When LaAgGa6 (space group P4/mmm) is calculated with DFT-r2SCAN, the average volume per atom is 19.8 Å³/atom.
When Ta4Mn2N (space group Fd-3m) is calculated with DFT-r2SCAN, the average volume per atom is 14.2 Å³/atom.
When Zr2P (space group Cmmm) is calculated with DFT-r2SCAN, the average volume per atom is 19.0 Å³/atom.
When Ti3Nb (space group Amm2) is calculated with DFT-r2SCAN, the average volume per atom is 17.5 Å³/atom.
We ran DFT-r2SCAN on LaYCo8B2 (space group P6/mmm) and found that its average volume per atom is 12.6 Å³/atom.
When NaAcNbN3 (space group C2/c) is calculated with DFT-r2SCAN, the average volume per atom is 15.1 Å³/atom.
We ran r2SCAN+U on RbCe2Br8 (space group P-1) and found that its average volume per atom is 38.5 Å³/atom.
We ran r2SCAN+rVV10 on H (space group P63/mmc) and found that its average volume per atom is 13.2 Å³/atom.
When Ac2MnO2Se2 (space group P-4m2) is calculated with DFT-r2SCAN, the average volume per atom is 22.9 Å³/atom.
We ran DFT-r2SCAN on HfSnAs2 (space group P-6m2) and found that its average volume per atom is 23.1 Å³/atom.
We ran r2SCAN+rVV10 on Ta2TeSe2 (space group C2/m) and found that its average volume per atom is 23.4 Å³/atom.
When Ca4RhAg (space group P4/mmm) is calculated with DFT-r2SCAN, the average volume per atom is 29.7 Å³/atom.
We ran r2SCAN+rVV10 on AcSb3S6 (space group P21/m) and found that its average volume per atom is 26.4 Å³/atom.
We ran DFT-r2SCAN on Cu10Co4MnSn5S20 (space group I-4) and found that its average volume per atom is 19.6 Å³/atom.
When Ba2SrF8 (space group C2/m) is calculated with DFT-r2SCAN, the average volume per atom is 15.7 Å³/atom.
When PrMgSi2 (space group I41/amd) is calculated with DFT-r2SCAN, the average volume per atom is 21.1 Å³/atom.